{"compound": "ZrO2 + 6.25 at.% Mg + 12.5 at.% Nb (cation basis), orthorhombic Pbca, antipolar", "system": "fully relaxed, single Zr26Nb4Mg2O64 SQS", "method": "r²SCAN+rVV10", "mean net Bader charge of Nb [e]": 2.87, "mean net Bader charge of Zr [e]": 2.69, "mean net Bader charge of Mg [e]": 1.78, "mean net Bader charge of O [e]": -1.33}